Si-Si oxidation in Si(SiH<sub>3</sub>)<sub>2</sub>(OH)-SiH<sub>3</sub> (Si cluster model) by aqueous H<sub>2</sub>O<sub>2</sub> + HF, 3 extra explicit H2O, preassociated etchant at 1 mol/L, concerted oxidation
functional: B3LYP-D4/C-PCM
remark: this method missed its lab check
Gibbs free energy increase at 25 °C between the two points that define the ωB97M-V barrier: 96.0 kJ/mol